When S replacing Mo at the coincidence heterointerface of the tetragonal polymorph of MoSi2, (110) face, and the N-terminated (111) face of TiN (0.71 nm² of interface per solute atom, surface cell ratio 4:9, relative rotation 0.1°, residual TiN strain 0.9% / 0.6%) is calculated with r²SCAN (remark: not checked against measurements; an idealized interface, with no sites tried inside the TiN; the fracture surfaces are metastable; a lower, rearranged form isn't counted), the free-surface segregation energy (substitutional, bulk MoSi2 reference, solute on the MoSi2 fracture face, negative = binding) is -8.35 eV.